First-principles data

r²SCAN+rVV10 gives Mg diffusion along the coincidence interface of Cu(111) with two sheets of graphene (matched at 12:13 surface cells, rotated by 16.1°, graphene strained by -1.5% and -1.5%) (remark: the same calculation in r2SCAN missed its lab check; an idealized interface) a substitutional magnesium energy relative to the most stable magnesium state there of 0.00 eV, an energy of the Mg–vacancy complex on Cu sites above the most stable Mg configuration there of 0.81 eV and an energy of interstitial or interstitialcy Mg above the most favourable Mg configuration there of 0.74 eV.
GGA-PBEsol gives Mg diffusion along the Σ13 (320)[001] symmetric tilt grain boundary in fcc Cu (remark: the same calculation in r2SCAN missed its lab check) a substitutional magnesium energy relative to the most stable magnesium state there of 0.00 eV, an energy of the Mg–vacancy complex on Cu sites above the most stable Mg configuration there of 0.17 eV and an energy of interstitial or interstitialcy Mg above the most favourable Mg configuration there of 0.18 eV.
r²SCAN predicts that diffusion of Mg along the Σ11 (113)[1-10] symmetric tilt GB in fcc Rh (remark: this method missed its lab check) has a substitutional magnesium energy relative to the most stable magnesium state there of 0.00 eV and an energy of the Mg–vacancy complex on Rh sites above the most stable Mg configuration there of 1.09 eV.
GGA-PBEsol gives grain boundary diffusion of Mg along the Σ5 (210)[001] symmetric tilt grain boundary in fcc Al (remark: the same calculation in r2SCAN missed its lab check) a substitutional magnesium energy relative to the most stable magnesium state there of 0.00 eV, an energy of the Mg–vacancy complex on Al sites above the most stable Mg configuration there of 0.16 eV and an energy of interstitial or interstitialcy Mg above the most favourable Mg configuration there of 0.16 eV.